Calculated properties

[DFT (PBEsol)] zinc-blende Si0.5Ge0.5: G_Hill = 57.49 GPa, Young's modulus (Voigt–Reuss–Hill average) = 139.5 GPa, elastic stiffness coefficient c11 = 138.3 GPa, elastic stiffness coefficient c12 = 52.41 GPa, elastic stiffness coefficient c44 = 69.90 GPa